DFT results

PET-MAD-S 1.6 (machine-learned potential) run on LaYGa2Al2 in P-3m1 finished: bulk elastic modulus = 70 GPa
SevenNet-l3i5+D3(BJ) (machine-learned potential) run on LiNbO3-type zinc metagermanate in R3c, no. 161 finished: bulk elastic modulus = 202 GPa
DFT-PBEsol run on tetragonal Ti2TaMo3 in P4mm, no. 99 finished: bulk elastic modulus = 194 GPa
PET-OMat-S (machine-learned potential) run on Ta5Mn4Fe in P4/mmm finished: bulk elastic modulus = 224 GPa